DFT results

1. hexagonal close-packed palladium, (10-10) surface, film thickness 9.4 Å: DFT-r2SCAN work function 5.16 eV [experiment: Pd (Fm-3m): work function 4.99 eV (Richardson value, thermionic emission)]
2. ordered ZnS0.5Se0.5 [No. 115], biaxially strained by -1% in the (001) plane: HSE06@PBE computed widest gap near the Fermi level 2.528 eV, computed gap between filled and empty levels 2.528 eV
3. Si2CGe [No. 160], antimony replacing germanium (SbGe), 1 out of 7: DFT-PBEsol (remark: doubtful: it includes the strain energy of another functional's geometry) substitution energy 1.22 eV
4. TaSiC2 [No. 156], phosphorus replacing carbon (PC) (site 3 of 6), 1 out of 18: DFT-PBEsol lattice constant a 3.197 Å, lattice constant c 16.78 Å, mean distance from the doped site to its 4 nearest neighbours 2.362 Å, change in volume per atom 1.893 %